Calculated properties

GeI$_{4}$Pb (C2/m, #12)
functional: r²SCAN+rVV10
computed widest gap near the Fermi level: 2.338 eV
computed gap between filled and empty levels: 2.338 eV

Ag$_{3}$GaPd$_{12}$ (P4/mmm, #123), platinum on the silver site (site 1 of 2), 1 out of 6
functional: r²SCAN
remark: doubtful
substitution energy: 0.01 eV

CoGaMo(110) slab (I4mm, #107), 13.7 Å thick film
functional: PBEsol+DMFT
largest lasting moment of a d shell in the paramagnet: 0.430 μB
largest instantaneous moment of a d shell: 1.823 μB
mass enhancement of the quasiparticles: 1.521

VMoMnFeAl (R3m), neutral Mn vacancy, 35-atom cell, from the pure elements
functional: SCAN+rVV10
remark: doubtful: it includes the strain energy of another functional's geometry
defect formation energy: 2.09 eV

Zn7S5Te2 (P1), Sb substituting for S (site 3 of 5), 1 in 10
functional: r²SCAN
computed widest gap near the Fermi level: 1.403 eV
computed gap between filled and empty levels: 0.000 eV

Ag4Cu (P4/mmm), (101) surface, 8.4 Å film
functional: r²SCAN+rVV10
work function: 4.32 eV

FeSSe(010) slab (P2$_{1}$/c, #14), 13.8 Å thick film
functional: PET-OMat-S (machine-learned potential)
surface energy: 0.91 J/m²

K2NiPbN6O12 (Fm-3), neutral O vacancy, 44-atom cell
functional: r²SCAN
computed widest gap near the Fermi level: 0.778 eV
computed gap between filled and empty levels: 0.778 eV

BaHfP$_{2}$(11$\bar{2}$0) slab (R$\bar{3}$m, #166), 9.7 Å thick film
functional: GGA-PBEsol
density of states within about 0.2 eV of the Fermi level: 0.290 states/eV per atom

Cd$_{2}$HgMg$_{2}$Te$_{5}$ (C2, #5), neutral tellurium vacancy (next to 2 Cd and 2 Mg), supercell size: 30 atoms, reference: pure elements
functional: GGA-PBEsol
defect formation energy: 2.70 eV

ScCoNiGa (F-43m), Mn substituting for Sc, 1 in 8
functional: PBEsol+DMFT
largest lasting moment of a d shell in the paramagnet: 3.283 μB
largest instantaneous moment of a d shell: 3.498 μB

MgMoTi$_{2}$, (110)-cut slab, thickness t ≈ 9 Å (ordered-cell indices), Cd substitution at the outermost Mg sites
functional: r²SCAN
work function: 4.40 eV